Simulation summary

According to rev-vdW-DF2//r2SCAN+rVV10, the reaction O-H* + CoCp2 → O-Co(C5H5)* + CpH (CoCp2 = bis(cyclopentadienyl)cobalt) at a full inhibitor layer of (dimethylamino)trimethylsilane (bound by SiMe3(NMe2) + H* → SiC3H9* + C2H7N; 0.7 per nm²) on methyl-functionalized amorphous SiO2 (model of SiOCH) with 2.8 Si-CH3/nm² and 1.4 OH/nm² (1.45 nm² cell) (remark: not checked against measurements; one patch of a glass that a learned potential made; the slab may have a lower form) has a transition-state energy (relative to the separated reactants) of 1.16 eV, an activation barrier (from the adsorbed state) of 1.71 eV, a shift of the transition-state energy by the inhibitor (inhibited less uninhibited surface, each at its best site) of 0.57 eV, a reaction energy (from the separated reactants to the adsorbed products) of 0.34 eV and a reaction energy (from the separated reactants to the separated products) of 1.55 eV.
According to optB88-vdW//r2SCAN+rVV10, the reaction Ru(C6H6)(chd) → Ru(chd)* + C6H6* (Ru(C6H6)(chd) = (benzene)(1,3-cyclohexadiene)ruthenium) at a full inhibitor layer of aniline (bound by aniline → C6H6N* + ½ H2; 4.5 per nm²) on bare TiN(100) (1.78 nm² cell) (remark: not checked against measurements; a structure isn't fully relaxed; from a constrained structure, not a true saddle) has a transition-state energy (relative to the separated reactants) of 5.92 eV, an activation barrier (from the adsorbed state) of 6.62 eV and a shift of the transition-state energy by the inhibitor (inhibited less uninhibited surface, each at its best site) of 6.90 eV.
At the r2SCAN+rVV10 level, the reaction [C5H7O2]* + HfCl4 → Cl* + [C5H7O2]HfCl3* at a full inhibitor layer of acetylacetone (enol) (bound by Hacac → C5H7O2* + ½ H2; 2.7 per nm²) on bare tungsten(110) (1.48 nm² cell) (remark: not checked against measurements; a higher saddle may lie on the way; an unconfirmed saddle) shows a transition-state energy (relative to the separated reactants) of 0.50 eV and an activation barrier (from the adsorbed state) of 0.91 eV.
According to r2SCAN+rVV10, the reaction O-[C3H9Si]* + Hf(NMe2)4 → O-Hf(NMe2)3* + [C3H9Si]NMe2 (Hf(NMe2)4 = tetrakis(dimethylamido)hafnium) at a full inhibitor layer of hexamethyldisilazane (bound by SiMe3(NHSiMe3) + H* → SiC3H9* + SiC3H11N; 2.5 per nm²) on a-HfO2 (6.7 OH/nm²) (1.19 nm² cell) (remark: not checked against measurements; an unconfirmed saddle; one patch of a glass that a learned potential made; other bonds change too) has a transition-state energy (relative to the separated reactants) of 0.83 eV and an activation barrier (from the adsorbed state) of 1.64 eV.
At the rev-vdW-DF2//r2SCAN+rVV10 level, the reaction [C6H6N]* + Mo(MeCp)(CO)2(NO) → [C6H6N]Mo(MeCp)(CO)(NO)* + CO (Mo(MeCp)(CO)2(NO) = dicarbonyl(methylcyclopentadienyl)(nitrosyl)molybdenum) at a full inhibitor layer of aniline (bound by aniline + OH* → C6H6N* + H2O; 4.5 per nm²), less one molecule per cell, on a-Al2O3 (7.2 OH/nm²) (1.11 nm² cell) (remark: not checked against measurements; an unconfirmed saddle; one patch of a glass that a learned potential made; the slab has a lower form) shows a transition-state energy (relative to the separated reactants) of 1.79 eV and an activation barrier (from the adsorbed state) of 2.33 eV.
At the rev-vdW-DF2 on r2SCAN+rVV10 geometries level, the reaction Si-O + HF → Si-F + H-O of one molecule with one Si-O bond in amorphous SiOCN containing 11 atomic percent hydrogen (modeled as Si40O40N18C10H14) (at one 1.63 Å bond picked as typical, with the attacked Si bonded to 2 O, 1 N and 1 C, and the leaving O to 2 Si at an angle of 126° to the bond) (remark: barely checked against measurements; the glass is a bond-switching model; probably about 0.2 eV too low, to judge by coupled cluster on molecules; the attacked bond doesn't fully break) shows a transition-state energy (relative to the free gas and the empty glass) of 1.18 eV and an activation barrier (from the molecule's lowest state beside the bond) of 1.90 eV.
At the optB88-vdW//r2SCAN+rVV10 level, the reaction [C2H5O]* + Hf(MeCp)2Me(OMe) → Me* + [C2H5O]Hf(MeCp)2(OMe) (Hf(MeCp)2Me(OMe) = methoxo(methyl)bis(methylcyclopentadienyl)hafnium) at a full inhibitor layer of ethanol (bound by EtOH → C2H5O* + ½ H2; 5.7 per nm²), less one molecule per cell, on bare ruthenium(0001) (1.57 nm² cell) (remark: not checked against measurements; an unconfirmed saddle) shows a transition-state energy (relative to the separated reactants) of 0.71 eV and an activation barrier (from the adsorbed state) of 1.56 eV.
At the r2SCAN+rVV10 level, the reaction Ru(dmbd)(CO)3 → Ru(dmbd)(CO)2* + CO (Ru(dmbd)(CO)3 = tricarbonyl(2,3-dimethylbutadiene)ruthenium) at a full inhibitor layer of acetylacetone (enol) (bound by Hacac + NH2* → C5H7O2* + NH3; 3.4 per nm²) on amorphous Si3N4 surface with 4.3 NH2 nm⁻² and 4.3 NH nm⁻² (1.16 nm² cell) (remark: not checked against measurements; a structure isn't fully relaxed; from a constrained structure, not a true saddle; its edge-sharing tetrahedra may be unusually reactive; one patch of a glass that a learned potential made; the slab has a lower form) shows a transition-state energy (relative to the separated reactants) of 7.12 eV, an activation barrier (from the adsorbed state) of 7.71 eV and a shift of the transition-state energy by the inhibitor (inhibited less uninhibited surface, each at its best site) of 6.12 eV.
At the rev-vdW-DF2//r2SCAN+rVV10 level, the reaction [C5H7O2]* + Ta(NMe2)5 → NMe2* + [C5H7O2]Ta(NMe2)4* (Ta(NMe2)5 = pentakis(dimethylamido)tantalum) at a full inhibitor layer of acetylacetone (enol) (bound by Hacac → C5H7O2* + ½ H2; 2.7 per nm²) on bare copper(111) (1.48 nm² cell) (remark: not checked against measurements; from a constrained structure, not a true saddle) shows a transition-state energy (relative to the separated reactants) of 1.04 eV and an activation barrier (from the adsorbed state) of 1.61 eV.
According to r2SCAN+rVV10, the reaction Si-H + CH3OH → Si-OCH3 + H2 of one molecule with one Si-H bond in hydrogenated a-SiCN containing 39 atom % H (Si36N22C28H54 supercell) (at one 1.49 Å bond picked as typical, with the attacked Si bonded to 2 H and 2 C, and the leaving H to 1 Si) (remark: barely checked against measurements; the glass is a bond-switching model; probably about 0.2 eV too low, to judge by coupled cluster on molecules) has a transition-state energy (relative to the free gas and the empty glass) of 1.28 eV and an activation barrier (from the molecule's lowest state beside the bond) of 1.84 eV.
According to ωB97M-V//r2SCAN+rVV10, the reaction O-H* + Ru(tmm)(CO)3 → O-Ru(CO)3(tmm·H)* (Ru(tmm)(CO)3 = tricarbonyl(trimethylenemethane)ruthenium) at a full inhibitor layer of ethanol (bound by EtOH + OH* → C2H5O* + H2O; 4.7 per nm²), less one molecule per cell, on a-Ta2O5 (4.7 OH/nm²) (1.27 nm² cell) (remark: not checked against measurements; one patch of a glass that a learned potential made; the slab has a lower form) has a transition-state energy (relative to the separated reactants) of 0.57 eV, an activation barrier (from the adsorbed state) of 1.29 eV, a shift of the transition-state energy by the inhibitor (inhibited less uninhibited surface, each at its best site) of 0.33 eV and a reaction energy (from the separated reactants to the adsorbed products) of -0.89 eV.
At the r2SCAN+rVV10 level, the reaction NH3(g) → NH2* + H* (dissociative adsorption; NH2 goes to the Ga atom and H to the N atom) at two bonded surface atoms (bare Ga and bare N) on clean GaN(10-10), with one In atom in the nearest like top site that isn't bonded to the site (1.32 nm² cell) (remark: this method missed its lab check on barriers) shows a transition-state energy (relative to the separated reactants) of -0.76 eV and a reverse barrier of 1.86 eV.